Computed values

With GGA-PBEsol, we obtain for BaPdZnIn (R3m) (on the lattice of BaAuZnIn) (remark: without LO-TO splitting) a highest Γ-point phonon frequency of 169 cm^-1.

Calculations on SrZn2PbTeSe3 (Pm) with evGW0@r²SCAN yield a theoretical band gap of 2.3 eV.

Calculations on Ba3Ca3SeS5 (Cm) with r2SCAN meta-GGA yield an atomic volume of 28 A^3/atom.

Calculations on CaPdBi2O6 (R3) with GGA-PBEsol yield an incompressibility of 103 GPa.

Calculations on L10 AuCu (P4/mmm) (-1.6% uniaxial strain along [001]) with GGA-PBEsol yield a lowest zone-center optical phonon frequency (negative if imaginary) of 148.8 cm^-1.

Calculations on ScNb2Mn3 (P4/mmm) (at 8 GPa) with DFT-LDA (remark: doubtful: the result may owe much to the strain of another method's geometry) yield an electronic density of states near the Fermi level (within about 0.2 eV) of 1.102 states/eV per atom, a spin polarization near the Fermi level of -14.28 % and a largest atomic spin magnetic moment of 0.309 μB.

Calculations on Pt2CuIn (I4/mmm) with PET-OMAD-S (machine-learned potential) yield a stiffness matrix element C44 of 67.73 GPa, an isotropic Poisson ratio (VRH) of 0.362, a polycrystalline longitudinal sound velocity of 4.082 km s⁻¹, a transverse elastic wave velocity in the polycrystal of 1.899 km s⁻¹ and a θ_D from elastic constants of 257.3 K.

With HSE06 hybrid DFT, we obtain for MgAg2Cu (I4/mmm) (+1.2% biaxial strain in the (110) plane) a lowest zone-center optical phonon frequency (negative if imaginary) of 81.84 cm^-1.

With GGA-PBEsol, we obtain for Ga4NP2Bi (Pmm2) a lowest zone-center optical phonon frequency (negative if imaginary) of 38.21 cm^-1.

With GGA-PBEsol, we obtain for Rb2GeF4Br2 (I4/mmm) (+1.5% biaxial strain in the (100) plane) an E_strained − E_unstrained of 1.002 meV atom⁻¹ and a mean biaxial stress (tension positive) of 0.419 GPa.

Calculations on CoAg3Zn4 (P4/mmm) with SevenNet-l3i5 (machine-learned potential) yield an E_form of -0.1 eV/atom.

Calculations on LaMo2Sn2C (P4/mmm) with vdW-DF3-opt2 yield an E_form of -0.2 eV/atom.

With GGA-PBEsol, we obtain for SrPdCd (P-6m2) (remark: doubtful) a mean Fermi velocity ⟨v_F⟩ of 6.381 10⁵ m/s.

With GGA-PBEsol, we obtain for HfSn3O8 (Pmmm) a theoretical band gap of 1.6 eV.

Calculations on ZrNb3C2N2 (P3m1) with r2SCAN meta-GGA yield an E_form of -0.8 eV/atom.

Calculations on ZrZn2Si (P4/mmm) (on the lattice of TiZn2Si) with r2SCAN meta-GGA yield an electronic density of states near the Fermi level (within about 0.2 eV) of 0.204 states/eV per atom, a mean Fermi velocity ⟨v_F⟩ of 9.480 10⁵ m/s, a polarization-averaged intraband plasma energy of 6.168 eV, an ω_p (basal plane) of 6.565 eV, a Drude ħω_p (c-axis component) of 5.284 eV and an orientationally averaged ρλ figure of merit of 13.80 10⁻¹⁶ Ω m².

Calculations on SrLaAgAl (F-43m) (on the lattice of SrLaAgSn) with r²SCAN-L yield an electronic density of states near the Fermi level (within about 0.2 eV) of 0.788 states/eV per atom and a mean Fermi velocity ⟨v_F⟩ of 3.713 10⁵ m/s.

Calculations on CoPdNi4 (Cmmm) with PBEsol+SOC yield an electronic density of states near the Fermi level (within about 0.2 eV) of 1.458 states/eV per atom, a largest atomic spin magnetic moment of 1.843 μB and a largest absolute orbital contribution to an atom's magnetic moment of 0.100 μB.

Calculations on Mn4ZnAl (Cmmm) with r²SCAN+rVV10 (remark: doubtful: the reference from which the result counts may be unsound) yield an E_form of 0.1 eV/atom.

Calculations on ScTa2Fe3 (P4/mmm) with HSE06 hybrid DFT (remark: doubtful) yield an atomic volume of 16 A^3/atom.

Calculations on Ga4TeS3 (P3m1) (-1.5% biaxial strain in the (0001) plane) with r²SCAN+D3(BJ) yield a theoretical lowest direct band-gap energy E_dir of 0.586 eV.

With GGA-PBEsol, we obtain for TiNb2Al9 (P-3m1) an electronic density of states near the Fermi level (within about 0.4 eV) of 0.556 states/eV per atom, a G_Hill of 72.41 GPa, an E_Hill of 181.9 GPa, a highest phonon frequency at q = 0 for the cell used in the calculation of 351.8 cm^-1, a mixing enthalpy with respect to Pm-3m TiAl3 and Pm-3m NbAl3 of -1.775 meV atom⁻¹ and an isotropic Poisson ratio (VRH) of 0.256.

Calculations on Cd6SeS3Te2 (C2) (+2.4% shear strain between [100] and [010]) with HSE06 hybrid DFT yield an average nearest-neighbour interatomic distance of 2.618 Å, a shortest S–X distance (X in the first shell) of 2.569 Å and a longest S–X distance (X = first-shell neighbor) of 2.592 Å.

Calculations on BaSrAuAs (F-43m) with GGA-PBEsol (remark: doubtful) yield a static k value of 38.

With HSE06 hybrid DFT, we obtain for Ir2InPb (P4/mmm) a theoretical band gap of 0.0 eV.

With HSE06 hybrid DFT, we obtain for BaFCl (P4/nmm) (on the lattice of EuFCl) a theoretical lowest direct band-gap energy E_dir of 6.468 eV.

Calculations on InAlAsSb (Pmm2) with PET-MAD-S 1.6 (machine-learned potential) yield an atomic volume of 29 A^3/atom.

With GGA-PBEsol, we obtain for Sc2Zr2Cd (I4/mmm) an E_form of -0.1 eV/atom.

With DFT-LDA, we obtain for LaBiO2Se (I4mm) an atomic volume of 18 A^3/atom.

With GGA-PBEsol, we obtain for Mg3ZnSeTe3 (R3m) an effective mass of electrons of 0.14 m_e.

Calculations on ScInS2 (R-3m) with GGA-PBEsol (remark: doubtful: the gap is so narrow that the bands may be inverted) yield a hole conductivity effective mass (directional harmonic mean) of 0.250 m_e.

Calculations on HfZr3Au4Al4 (Imm2) with HSE06 hybrid DFT yield a theoretical band gap of 0.0 eV.